Simulation summary

compound & theory & remark & E$_{seg}$ relative to the most stable bulk Ag site (negative = bound) [eV] \\
\hline
oxygen diffusion along the Σ5 (310)[001] symmetric tilt grain boundary in fcc silver & DFT-r2SCAN & this method missed its lab check & -0.70 \\